Computed values

Compound & Space group & Theory & ΔEf [eV atom⁻¹] \\
\hline
ZnPtSeO6 & P312, No. 149 & DFT-r2SCAN & -0.8 \\
ScTaNi2Sn2 & P-4m2, No. 115 & DFT-r2SCAN & -0.5 \\
Ca3Zn2P2H4 & I4/mmm, No. 139 & DFT-PBE & -0.6 \\
Bi2GaTe3Cl3 & R-3, No. 148 & r2SCAN+rVV10 & -0.7 \\